| Crystal | Space group | System | Theory | Remark | Result | experiment |
|---|---|---|---|---|---|---|
| LaPdAl2(010) surface | Cmcm | - | RPBE | - | adsorption energy of N by RPBE -1.76 eV | - |
| BN: monolayer hexagonal BN with 2 N removed, structure bec736 | - | - | Our DFT code (PBEsol) | - | energy from the start 0.00 eV | - |
| Si2ON2 | Cmc21 | - | HSE06 hybrid DFT | - | calculated least direct gap 6.58 eV; density 2.80 g/cm³; energy above competing phases -28 meV/atom | density 2.8 g/cm³ (theoretical (fully dense) density) |
| B2 IrAl | Pm-3m | - | DFT (PBE) | - | volume 13.7 Å³ per atom | - |
| LaCu3Zn2 | P6/mmm | - | r2SCAN meta-GGA | - | calculated band gap 0.00 eV | - |
| B2 ZrRu(110) surface | Pm-3m | - | PET-MAD | - | adsorption energy of whole N2 by a learned potential, which relaxed the structures -1.52 eV | - |
| Ba2CuO2Cl | R-3m | - | HSE06 hybrid DFT | - | calculated least direct gap 3.89 eV | - |
| CdAs2O6 | P-31m | - | HSE06 hybrid DFT | - | calculated least direct gap 4.72 eV | - |
| SrRh3B2 | P6/mmm | - | DFT (PBE) | - | volume 13.7 Å³ per atom | - |
| InP:Mg (N_Mg = 10^17 cm⁻³, T_growth = 700 °C, anion share = 0.7) | - | - | Our DFT code (r2SCAN) | an upper limit | log10 of the compensating charge per cm³ 12 | - |
| Rb2SiF6 | Fm-3m | - | r2SCAN+U, at the ground state's structure | - | estimated depth of Eu²⁺'s 5d level below the conduction band 0.81 eV | - |
| LaSbS(001) surface | I4/mmm | - | r2SCAN+rVV10 | - | work function 4.43 eV | - |
| H2N–Si(O)–Si–OCH3 dimers | - | - | DFT (PBE) | - | strain and crowding energy 0.91 eV per dimer; ionisation energy 4.06 eV | - |
| BaSr2Pt3(130) surface | Cmcm | - | r2SCAN+rVV10 | - | work function 2.08 eV | - |
| Sr3Sn4Te7 | R3 | - | r2SCAN+rVV10 | - | volume 34.4 Å³ per atom | - |
| MgAgAs-type LuPtSb | - | - | r2SCAN meta-GGA | - | volume 22.8 Å³ per atom | - |
| LiPbF3(110) surface | Pm-3m | - | r2SCAN meta-GGA | - | ionization potential 7.84 eV | - |
| ScNi3Ru3P4 | P-6 | - | r2SCAN meta-GGA | - | volume 12.7 Å³ per atom | - |
| Sr2PN3 | Cmcm | - | r2SCAN meta-GGA | - | volume 15.1 Å³ per atom | - |
| Al6Ga30N36:(P–Mg) | - | - | VASP (HSE06 on PBE+U geometries) | - | level above the valence edge 1.274 eV; DLTS peak temperature 700 K; luminescence energy 2.03 eV; radiative electron capture coefficient 0.868 10⁻¹³ cm³/s | - |
| Ti3Rh9Pt6H2 | C2 | (010) surface | r2SCAN meta-GGA | - | surface energy 1.22 J/m² | - |
| SrSi4O9 | P-6c2 | ion: Cu, by: interstitial | the learned potential PET-MAD (on structures that it relaxed and DFT didn't) | - | migration barrier for interstitial Cu in all three directions, by a learned potential 4.25 eV | - |
| diamond (C) with 10^18.45 cm⁻³ of boron incorporated during growth at 1700 °C | - | - | VASP (PBEsol) | - | log10 of the holes per cm³ 17.14; log10 of the solubility per cm³ 20.32; supersaturation -1.50 eV | - |
| SmTaO4 | C2/c | Ca on Sm's site | r2SCAN, against HSE06's band edges | 4f levels left out | defect's deepest level, from the nearer band edge 0.84 eV; defect's acceptor level, above the valence-band top 0.84 eV | - |